| formula | symmetry | case | theory | remark | valence band maximum below the vacuum level [eV] |
|---|---|---|---|---|---|
| MgGa2V3O8 | C2/m, monoclinic | (100) surface plane, top layer V2O4, then Ga, from the bulk band edges | r²SCAN | - | 4.25 |
| stannite-type Cu2MnSnSe4 | - | (110) surface plane, top layer 0.5 Se (out of Cu2Se2), then MnSnSe2, from the bulk band edges | HSE | - | 5.69 |
| B3 MgTe | - | (110) surface plane, top layer MgTe, then MgTe, from the bulk band edges | HSE | - | 6.37 |
| orthorhombic perovskite SrZrO3 | Pnma, orthorhombic | (010) surface plane, top layer SrO, then O, from the bulk band edges | r²SCAN | - | 4.37 |
| HfZrO4 | P21/c | (11-1) surface, ending in O over HfZrO2, from the bulk band edges | HSE | - | 8.43 |
| ThTe2I2 | C2/m, monoclinic | (001) surface plane, top layer Te, then 2 I, from the bulk band edges | HSE | - | 5.81 |
| FeSn(PO4)2 | P21/m, monoclinic | (10-1) surface plane, top layer 2 O, then SnO, from the bulk band edges | r²SCAN+U | - | 6.29 |
| YMgCuP2 | P3m1, trigonal | (10-12) surface plane, top layer P, then YCu, from the bulk band edges | HSE | - | 4.35 |
| CaSe2O5 | Pbca | (011) surface, ending in half a plane of O over half a plane of O and Se, from the bulk band edges | HSE | - | 7.09 |
| Pd(AsF6)2 | P-1 | (001) surface, ending in F over F, F and As, from the bulk band edges | r²SCAN+rVV10 | - | 9.98 |
| Ba2InSn | P21/m, monoclinic | (100) surface plane, top layer Sn, then Ba, from the bulk band edges | HSE | - | 3.07 |
| Li2TeO3 | C2/c, monoclinic | (001) surface plane, top layer Te, then O, from the bulk band edges | HSE | - | 6.20 |
| ZnMn2F6 | P42/mnm, tetragonal | (100) surface plane, top layer 3 F, then ZnMn2, from the bulk band edges | HSE | - | 8.02 |
| Sr5As3H | P63/mcm, hexagonal | (0001) surface plane, top layer a half layer of Sr2H, then Sr3As3, from the bulk band edges | r²SCAN+rVV10 | - | 2.32 |
| cubic BAs | F-43m | (110) surface, ending in BAs over BAs, from the bulk band edges | HSE | - | 5.45 |
| Ag2MgGeO4 | I-4, tetragonal | (100) surface plane, top layer O, then O and Ag2MgGe, from the bulk band edges | r²SCAN | - | 6.66 |
| ordered Mg0.75Hg0.25S | P-43m, cubic | (110) surface plane, top layer Mg2S2, then MgHgS2, from the bulk band edges | r²SCAN | - | 6.43 |
| huntite-type SmFe3(BO3)4 | - | (11-23) surface plane, top layer O, then 2 O, O and Sm, from the bulk band edges | HSE | 4f levels left out | 7.85 |
| La2MgVO6 | R-3, rhombohedral | (11-20) surface plane, top layer O, then O and O, from the bulk band edges | r²SCAN+U | - | 5.00 |
| SrMg2As2 | P-3m1, trigonal | (10-11) surface plane, top layer Mg, then As, from the bulk band edges | r²SCAN+rVV10 | - | 3.93 |
| Ba3Ta2VO9 | P-3m1, trigonal | (01-11) surface plane, top layer Ba3O3, then Ta2VO6, from the bulk band edges | HSE | The ionisation energy lies outside the usual range, so it may be wrong | 1.62 |
| Ba2LaInTe5 | Cmc21 | (010) surface, ending in Te over Te, from the bulk band edges | r²SCAN+rVV10 | - | 5.80 |
| ordered CdTe0.75Se0.25 | P-43m, cubic | (110) surface plane, top layer Cd, then 2 Te, from the bulk band edges | r²SCAN+rVV10 | - | 5.63 |
| SrAl2O(BO3)2 | R-3c | (01-12) surface, ending in half a plane of O over half a plane of Sr, half a plane of O and B, from the bulk band edges | HSE | - | 8.23 |